crystal	symmetry	system	method	remark	result
c-In2O3	-	substitutional P impurity at the In site (P_In), substitutional on Wyckoff site 24d with 6 oxygen atoms around it at a mean 2.19 Å, each species in equilibrium with its pure element	rev-vdW-DF2 with HSE06 band edges	not checked against measurements	ΔH_f (E_F = E_VBM + E_g/2) -2.41 eV; q minimizing the formation energy E_f(q) at E_F = E_g/2 above the VBM 2 e
GeSi3	P-4m2	Gd on Si's site, an ordered alloy, on the 2g site with 2 Si + 2 Ge neighbours at a mean 2.38 Å, with the pure elements as reservoirs	hybrid DFT (HSE06)	the guest's 4f shell is frozen; not checked against measurements	ΔH_f (E_F = E_VBM + E_g/2) 2.21 eV; q minimizing the formation energy E_f(q) at E_F = E_g/2 above the VBM -1 e; defect formation energy of the +1 charge state for E_F at the valence band edge 2.02 eV; defect formation energy of the 0 charge state for E_F at the valence band edge 2.23 eV; defect formation energy of the -1 charge state for E_F at the valence band edge 2.67 eV
3R-MoS2	R3m, no. 160	substitutional Sn impurity at the S site (Sn_S), Wyckoff 3a site with 3 Mo neighbours, mean distance 2.40 Å, chemical potentials set to the elemental phases	r²SCAN+rVV10 with HSE06 band edges	not converged with the cell's size; not checked against measurements	ΔH_f (E_F = E_VBM + E_g/2) 3.05 eV; q minimizing the formation energy E_f(q) at E_F = E_g/2 above the VBM -1 e
α-Si3N4	P31c	interstitial P, with the pure elements as reservoirs	rev-vdW-DF2 with HSE06 band edges	a lower state may be missing; not checked against measurements	ΔH_f (E_F = E_VBM + E_g/2) 4.88 eV; q minimizing the formation energy E_f(q) at E_F = E_g/2 above the VBM 0.00 e
orthorhombic CN4Si2	Aea2, no. 41	Zn interstitial defect (Zn_i), μ_i = μ_i(pure element) for every species	r²SCAN with HSE06 band edges	a lower state may be missing; not checked against measurements	ΔH_f (E_F = E_VBM + E_g/2) 2.57 eV; q minimizing the formation energy E_f(q) at E_F = E_g/2 above the VBM 0.00 e
cubic Sc2O3	Ia-3	interstitial C, with the pure elements as reservoirs	hybrid DFT (HSE06)	a lower state may be missing; not checked against measurements	ΔH_f (E_F = E_VBM + E_g/2) 4.62 eV; q minimizing the formation energy E_f(q) at E_F = E_g/2 above the VBM 2 e; defect formation energy of the +4 charge state for E_F at the valence band edge -6.62 eV; defect formation energy of the +2 charge state for E_F at the valence band edge -1.10 eV; defect formation energy of the +1 charge state for E_F at the valence band edge 2.25 eV; defect formation energy of the 0 charge state for E_F at the valence band edge 6.07 eV
w-InN	-	substitutional H impurity at the N site (H_N), μ_i = μ_i(pure element) for every species	rev-vdW-DF2 with HSE06 band edges	an unsure finite-size correction; not checked against measurements	ΔH_f (E_F = E_VBM + E_g/2) -0.09 eV; q minimizing the formation energy E_f(q) at E_F = E_g/2 above the VBM 2 e
anatase TiO2	I41/amd	B on O's site, with the pure elements as reservoirs	r²SCAN with HSE06 band edges	an unsure finite-size correction; not checked against measurements	ΔH_f (E_F = E_VBM + E_g/2) -3.33 eV; q minimizing the formation energy E_f(q) at E_F = E_g/2 above the VBM 5 e
3C-CSi	F-43m, no. 216	N interstitial defect (N_i), μ_i = μ_i(pure element) for every species	hybrid DFT (HSE06)	a lower state may be missing; not checked against measurements	ΔH_f (E_F = E_VBM + E_g/2) 4.41 eV; q minimizing the formation energy E_f(q) at E_F = E_g/2 above the VBM 1 e; defect formation energy of the +2 charge state for E_F at the valence band edge 2.88 eV; defect formation energy of the +1 charge state for E_F at the valence band edge 3.30 eV; defect formation energy of the 0 charge state for E_F at the valence band edge 4.42 eV; defect formation energy of the -1 charge state for E_F at the valence band edge 6.64 eV
rhombohedral GaInO4Zn	R3m, no. 160	substitutional Nb impurity at the Zn site (Nb_Zn), μ_i = μ_i(pure element) for every species	hybrid DFT (HSE06)	a hybrid suits this metal reservoir poorly; not checked against measurements	ΔH_f (E_F = E_VBM + E_g/2) -5.23 eV; q minimizing the formation energy E_f(q) at E_F = E_g/2 above the VBM 3 e; defect formation energy of the +3 charge state for E_F at the valence band edge -9.78 eV
tetragonal HfO2	P42/nmc, no. 137	substitutional Mg impurity at the Hf site (Mg_Hf), μ_i = μ_i(pure element) for every species	rev-vdW-DF2 with HSE06 band edges	not checked against measurements	ΔH_f (E_F = E_VBM + E_g/2) 3.11 eV; q minimizing the formation energy E_f(q) at E_F = E_g/2 above the VBM -2 e
Dy2O3	Ia-3	Al on Dy's site, on the 8a site with 6 O neighbours at a mean 2.28 Å, with the pure elements as reservoirs	hybrid DFT (HSE06)	the guest's 4f shell is frozen; not checked against measurements	ΔH_f (E_F = E_VBM + E_g/2) 2.62 eV; q minimizing the formation energy E_f(q) at E_F = E_g/2 above the VBM 0.00 e; defect formation energy of the +4 charge state for E_F at the valence band edge 0.65 eV; defect formation energy of the +3 charge state for E_F at the valence band edge 0.85 eV; defect formation energy of the +2 charge state for E_F at the valence band edge 1.13 eV; defect formation energy of the 0 charge state for E_F at the valence band edge 2.62 eV
YAl3N4	Cm	Mn on Y's site, an ordered alloy, with the pure elements as reservoirs	r²SCAN with HSE06 band edges	not checked against measurements	ΔH_f (E_F = E_VBM + E_g/2) 1.40 eV; q minimizing the formation energy E_f(q) at E_F = E_g/2 above the VBM 0.00 e
monoclinic O2Zr	-	Pd interstitial defect (Pd_i), μ_i = μ_i(pure element) for every species	rev-vdW-DF2 with HSE06 band edges	a lower state may be missing; not checked against measurements	ΔH_f (E_F = E_VBM + E_g/2) 3.22 eV; q minimizing the formation energy E_f(q) at E_F = E_g/2 above the VBM 2 e
cubic Cu2O	Pn-3m, no. 224	substitutional Mn impurity at the Cu site (Mn_Cu), μ_i = μ_i(pure element) for every species	r²SCAN with HSE06 band edges	not checked against measurements	ΔH_f (E_F = E_VBM + E_g/2) -1.00 eV; q minimizing the formation energy E_f(q) at E_F = E_g/2 above the VBM 1 e
wurtzite CdSe	-	substitutional Fe impurity at the Cd site (Fe_Cd), μ_i = μ_i(pure element) for every species	r²SCAN+rVV10 with HSE06 band edges	not checked against measurements	ΔH_f (E_F = E_VBM + E_g/2) 1.05 eV; q minimizing the formation energy E_f(q) at E_F = E_g/2 above the VBM 1 e
2H-Se2W	-	substitutional Al impurity at the W site (Al_W), μ_i = μ_i(pure element) for every species	r²SCAN+rVV10 with HSE06 band edges	not checked against measurements	ΔH_f (E_F = E_VBM + E_g/2) 2.20 eV; q minimizing the formation energy E_f(q) at E_F = E_g/2 above the VBM -1 e
orthorhombic N5Ta3	Cmcm, no. 63	C interstitial defect (C_i), growth conditions chosen to minimise the dopant's formation energy, C chemical potential 0 eV referenced to the element	r²SCAN with HSE06 band edges	a lower state may be missing; not checked against measurements	ΔH_f (E_F = E_VBM + E_g/2) 0.82 eV
alpha-Al2O3	R-3c	Ce on Al's site, with the pure elements as reservoirs	r²SCAN with HSE06 band edges	not checked against measurements	ΔH_f (E_F = E_VBM + E_g/2) 2.97 eV; q minimizing the formation energy E_f(q) at E_F = E_g/2 above the VBM 1 e
γ-InSe	R3m	interstitial Si, with the pure elements as reservoirs	rev-vdW-DF2 with HSE06 band edges	a lower state may be missing; not checked against measurements	ΔH_f (E_F = E_VBM + E_g/2) 2.24 eV; q minimizing the formation energy E_f(q) at E_F = E_g/2 above the VBM 2 e
zinc-blende BP	F-43m, no. 216	substitutional Al impurity at the B site (Al_B), μ_i = μ_i(pure element) for every species	r²SCAN with HSE06 band edges	not checked against measurements	ΔH_f (E_F = E_VBM + E_g/2) 2.08 eV; q minimizing the formation energy E_f(q) at E_F = E_g/2 above the VBM 0.00 e
ZB InP	-	substitutional Ga impurity at the In site (Ga_In), μ_i = μ_i(pure element) for every species	hybrid DFT (HSE06)	not checked against measurements	ΔH_f (E_F = E_VBM + E_g/2) -0.25 eV; q minimizing the formation energy E_f(q) at E_F = E_g/2 above the VBM 0.00 e; defect formation energy of the 0 charge state for E_F at the valence band edge -0.25 eV
wurtzite AlN	P63mc	interstitial C, with the pure elements as reservoirs	hybrid DFT (HSE06)	a lower state may be missing; not checked against measurements	ΔH_f (E_F = E_VBM + E_g/2) 6.76 eV; q minimizing the formation energy E_f(q) at E_F = E_g/2 above the VBM 1 e; defect formation energy of the +4 charge state for E_F at the valence band edge 0.44 eV; defect formation energy of the +2 charge state for E_F at the valence band edge 1.87 eV; defect formation energy of the +1 charge state for E_F at the valence band edge 3.96 eV; defect formation energy of the 0 charge state for E_F at the valence band edge 6.81 eV
ZnTe	F-43m	interstitial Cl, with the pure elements as reservoirs	hybrid DFT (HSE06)	a lower state may be missing; not checked against measurements	ΔH_f (E_F = E_VBM + E_g/2) 1.06 eV; q minimizing the formation energy E_f(q) at E_F = E_g/2 above the VBM -1 e; defect formation energy of the +1 charge state for E_F at the valence band edge 0.46 eV; defect formation energy of the -1 charge state for E_F at the valence band edge 2.23 eV
cassiterite (O2Sn)	-	Zn interstitial defect (Zn_i), μ_i = μ_i(pure element) for every species	r²SCAN with HSE06 band edges	a lower state may be missing; not checked against measurements	ΔH_f (E_F = E_VBM + E_g/2) -1.11 eV; q minimizing the formation energy E_f(q) at E_F = E_g/2 above the VBM 2 e
cubic AsB	F-43m, no. 216	substitutional P impurity at the As site (P_As), μ_i = μ_i(pure element) for every species	hybrid DFT (HSE06)	not checked against measurements	ΔH_f (E_F = E_VBM + E_g/2) -0.63 eV; q minimizing the formation energy E_f(q) at E_F = E_g/2 above the VBM 0.00 e; defect formation energy of the 0 charge state for E_F at the valence band edge -0.63 eV
monoclinic Al7N8Sc	Cm, no. 8	substitutional H impurity at the N site (H_N), ordered alloy, Wyckoff 4b, NN: 3 Al + 1 Sc, d_avg = 1.91 Å, Δμ_i = 0 vs. pure elements	hybrid DFT (HSE06)	not checked against measurements	ΔH_f (E_F = E_VBM + E_g/2) 4.05 eV; q minimizing the formation energy E_f(q) at E_F = E_g/2 above the VBM 2 e; defect formation energy of the +2 charge state for E_F at the valence band edge -1.32 eV; defect formation energy of the +1 charge state for E_F at the valence band edge 1.57 eV; defect formation energy of the 0 charge state for E_F at the valence band edge 4.63 eV; defect formation energy of the -1 charge state for E_F at the valence band edge 8.77 eV
monoclinic B4C	Cm, no. 8	Al interstitial defect (Al_i), μ_i = μ_i(pure element) for every species	hybrid DFT (HSE06)	a lower state may be missing; not checked against measurements	ΔH_f (E_F = E_VBM + E_g/2) 5.75 eV; q minimizing the formation energy E_f(q) at E_F = E_g/2 above the VBM 1 e; defect formation energy of the +3 charge state for E_F at the valence band edge 0.56 eV; defect formation energy of the +1 charge state for E_F at the valence band edge 3.85 eV; defect formation energy of the -1 charge state for E_F at the valence band edge 8.95 eV; defect formation energy of the -2 charge state for E_F at the valence band edge 12.27 eV
orthorhombic HfO4Zr	Cmmm, no. 65	substitutional Ge impurity at the Zr site (Ge_Zr), μ_i = μ_i(pure element) for every species	rev-vdW-DF2 with HSE06 band edges	not checked against measurements	ΔH_f (E_F = E_VBM + E_g/2) 6.05 eV; q minimizing the formation energy E_f(q) at E_F = E_g/2 above the VBM 0.00 e
wurtzite BeO	P63mc, no. 186	substitutional Ge impurity at the Be site (Ge_Be), μ_i = μ_i(pure element) for every species	rev-vdW-DF2 with HSE06 band edges	not checked against measurements	ΔH_f (E_F = E_VBM + E_g/2) 7.99 eV; q minimizing the formation energy E_f(q) at E_F = E_g/2 above the VBM 0.00 e
alpha-GeTe	R3m, no. 160	substitutional Li impurity at the Ge site (Li_Ge), μ_i = μ_i(pure element) for every species	rev-vdW-DF2 with HSE06 band edges	not checked against measurements	ΔH_f (E_F = E_VBM + E_g/2) -1.61 eV; q minimizing the formation energy E_f(q) at E_F = E_g/2 above the VBM -1 e
zinc-blende AsGa	-	substitutional Co impurity at the Ga site (Co_Ga), μ_i = μ_i(pure element) for every species	hybrid DFT (HSE06)	a hybrid suits this metal reservoir poorly; not checked against measurements	ΔH_f (E_F = E_VBM + E_g/2) 0.63 eV; q minimizing the formation energy E_f(q) at E_F = E_g/2 above the VBM -1 e; defect formation energy of the 0 charge state for E_F at the valence band edge 1.17 eV; defect formation energy of the -1 charge state for E_F at the valence band edge 1.31 eV